{"compound": "BaAuSn3(103) surface", "space_group": "I4mm", "method": "r²SCAN", "surface energy [J/m2]": 0.6}
{"compound": "Mg40Zn7SnN32(010) surface", "space_group": "Imm2", "method": "r²SCAN", "ionization energy [eV]": 3.4}
{"compound": "NdMn2", "space_group": "Ama2", "method": "r²SCAN", "density [g/cm³]": 6.58, "energy above competing phases [meV/atom]": 26, "states at Fermi level [per eV per atom]": 0.64}
{"compound": "Ti6N", "space_group": "P-31c", "method": "r²SCAN", "density [g/cm³]": 4.65, "energy above competing phases [meV/atom]": 11, "cohesive energy [eV/atom]": 5.31, "states at Fermi level [per eV per atom]": 0.74}
{"compound": "ordered Ge0.125Si0.875", "space_group": "P-43m", "system": "Co_i", "method": "the study of a defect (r2SCAN, against HSE06's band edges)", "defect's formation energy in mid-gap, under the growth that favours it [eV]": 2.50, "interstitial's formation energy in mid-gap, from its element [eV]": 1.29}
{"compound": "cesium heptafluorotungstate(VI)", "space_group": "Pa-3", "method": "r²SCAN", "theoretical band gap [eV]": 5.0}
{"compound": "zinc rhodate", "space_group": "Fd-3m", "method": "HSE06", "theoretical band gap [eV]": 2.9, "expt.": "band gap 2.2 eV (spinel, approximate)"}
{"compound": "TbPt2Cu3(11-21) surface", "space_group": "P6/mmm", "method": "r²SCAN", "surface energy [J/m2]": 1.6}
{"compound": "Mg2HgSe3", "space_group": "Cmc21", "method": "r²SCAN", "electronic permittivity by r2SCAN": 5.51}
{"compound": "quartz-type germanium(IV) oxide", "method": "r2SCAN+rVV10", "bulk modulus [GPa]": 44, "expt.": "bulk modulus 26.5 GPa (quartz structure, isothermal, fitted pressure derivative 16.8, static compression)"}
{"compound": "CuAu2AsO4", "space_group": "P1", "method": "r²SCAN", "net moment [μB/atom]": 0.0}
{"compound": "Bi8TaSb7O32", "space_group": "P-1", "method": "r²SCAN", "net moment [μB/atom]": 0.0}
{"compound": "Y4CdS2", "space_group": "Cmcm", "system": "(131) surface", "method": "r2SCAN+rVV10", "surface energy [J/m2]": 1.2}
{"compound": "HfTa2GeC2", "space_group": "P63/mmc", "system": "(10-11) surface", "method": "r²SCAN", "surface energy [J/m2]": 2.1}
{"compound": "Hf3Pd3Al2", "space_group": "Cmcm", "system": "(130) surface", "method": "r²SCAN", "work function [eV]": 4.5}
{"compound": "TaIrSi", "space_group": "Pnma", "method": "r²SCAN", "density [g/cm³]": 15.14, "energy above competing phases [meV/atom]": -172, "cohesive energy [eV/atom]": 7.46, "states at Fermi level [per eV per atom]": 0.17}